{"compound": "Sn at the Σ5 (210)/[001] symmetric tilt GB in body-centred cubic W", "system": "most stable site, one solute atom per 0.90 nm²", "method": "r²SCAN", "shortest Sn-W distance from the solute [Å]": 2.90, "Bader charge of the Sn solute [e]": -0.05, "Voronoi polyhedral volume of the Sn solute atom [Å3]": 19.8}